Simulation summary

Crystal & Case & Theory & Remark & Result \\
\hline
AlGaN$_{2}$(000$\bar{1}$) covered by ScGa & - & r2SCAN with HSE06 band edges & this method failed its lab check & E$_{c}$ − E$_{F}$ at the interface 1.87 eV; E$_{F}$ − E$_{v}$ at the interface 2.32 eV \\
Al$_{3}$Re gate electrode on a-SiO$_{2}$ & - & r2SCAN with HSE06 band edges & a learned potential made the glass; doubtful & E$_{F}$ − E$_{v}$ at the interface 5.34 eV \\
Be in place of Al, Ga or In at the interface of In0.5Al0.5P on In0.5Ga0.5P(001) & 1.55×10¹⁴ per cm² & r2SCAN meta-GGA & - & energy for In-site substitution in the In$_{0.5}$Ga$_{0.5}$P interior with respect to the main interfacial site 0.02 eV; energy for Ga-site substitution in the In$_{0.5}$Ga$_{0.5}$P interior with respect to the main interfacial site -0.03 eV; energy with respect to the principal interfacial site when replacing Ga in the eighth atomic plane of In$_{0.5}$Ga$_{0.5}$P -0.03 eV; site energy w.r.t. the main interface site (substituting for In, 4th In$_{0.5}$Ga$_{0.5}$P atomic layer) 0.06 eV; site energy w.r.t. the main interface site (substituting for Ga, 4th In$_{0.5}$Ga$_{0.5}$P atomic layer) 0.00 eV; ΔE (substituting for Ga in In$_{0.5}$Ga$_{0.5}$P atomic layer 2, relative to the main interface site) 0.03 eV \\
Na(110) on SrF2(111) (fluorite structure) & - & r2SCAN+rVV10 & - & vertical distance across the interface 2.49 Å \\
Cmcm InPO4(010) on Pnma Ca2SiO4(100) & - & r2SCAN+rVV10 & - & ideal work of separation (W$_{sep}$) 1.30 J/m²; shortest distance across the interface 2.21 Å; interfacial dipole shift 2.42 eV \\
tantalum pentoxide (110)/cubic gallium nitride (110) & - & r2SCAN+rVV10 & - & ideal work of separation (W$_{sep}$) 1.40 J/m²; shortest distance across the interface 1.94 Å; interfacial dipole shift -0.38 eV \\
monolayer zirconium disulfide in contact with tantalum(100) & - & r2SCAN+rVV10 with HSE06 band edges & the sheet didn't stay whole; this method failed a lab check: a barrier's change between two contacts, against spectra & E$_{c}$ − E$_{F}$ at the interface 0.643 eV; E$_{F}$ − E$_{v}$ at the interface 1.343 eV \\
AlInP$_{2}$(100) [zincblende (110)]/barium magnesium niobate (11$\bar{2}$0) & - & r2SCAN+rVV10 & - & ideal work of separation (W$_{sep}$) 1.44 J/m²; shortest distance across the interface 1.82 Å; interfacial dipole shift 2.12 eV \\
Zr$_{3}$Ga gate electrode on a-Al$_{2}$O$_{3}$ & - & r2SCAN with HSE06 band edges & a learned potential made the glass; doubtful & E$_{F}$ − E$_{v}$ at the interface 4.596 eV \\
YZn(110)/aluminum antimonide (110) & - & r2SCAN+rVV10 & this method failed a lab check: work of separation & ideal work of separation (W$_{sep}$) 1.82 J/m² \\
gallium arsenide (001) covered by hafnium carbide & - & r2SCAN with HSE06 band edges & this method failed a lab check: a barrier's change between two contacts on one III–V crystal; this method failed a lab check: a barrier's change between two nitrides or other such compounds on Si or Ge & E$_{c}$ − E$_{F}$ at the interface 0.21 eV; E$_{F}$ − E$_{v}$ at the interface 1.02 eV \\
silver(100)/PZT 50/50 (110) [perovskite (100)] & - & r2SCAN+rVV10 & this method failed a lab check: work of separation & ideal work of separation (W$_{sep}$) 1.06 J/m² \\